compound & case & theory & remark & In 1s XPS binding energy shift (initial-state approximation) referenced to the mean of all In sites in the defect-free film [eV] & initial-state ΔBE(In 1s) vs. the same atom without the defect [eV] \\
\hline
InGaZnO4 (amorphous, quench rate = 270 K/ps) & In atom (with a share of the trapped electrons; neighbours O at 2.11, 2.20 and 2.20 Å; nearest metal Zn at 2.87 Å; 3.75 Å from the defect) at an O vacancy holding one H (charge -1; as H on metal; the missing O was bonded to 1 In and 2 Ga; nearest metals Ga at 1.7 Å, Ga at 1.8 Å, In at 2.5 Å, Ga at 3.4 Å and Zn at 3.4 Å) & r2SCAN & not checked against measurements; a learned potential made the glass; metals trap two of the electrons, and in HSE06 such forms are almost never as stable as charge +1; includes a lasting rearrangement of the glass; without the cell's charged background, about 0.2 eV higher per unit of positive charge; with the core hole its sign may differ & 0.53 & 0.37 \\